Calculated properties

Compound, Space group, expt., Theory, Remark, Formation energy [eV/atom]
orthorhombic germanium telluride, "Ibam, orthorhombic", "GeTe (R3m): formation enthalpy -7.8 kcal/mol, or -0.169 eV/atom (298 K)", MACE-MPA-0 (machine-learned potential), doubtful: it includes the strain energy of another functional's geometry, 0.01
monoclinic Al1 B1 In2 N4, "Pm, monoclinic", -, DFT (LDA), doubtful: it includes the strain energy of another functional's geometry, -0.65